Calculated properties

compound  symmetry  case  method  result
Cs2MoBr6  Fm-3m  Te substituting for Br, 1 in 24  r²SCAN  spin polarization near E_F 94.78 %; M_tot per cell 7 μB; largest single-site spin moment (m_max) 1.663 μB
Zr₃RuZn₂  P-3m1  (10-10) slab, film thickness 12.0 Å  PBEsol  workfunction 3.74 eV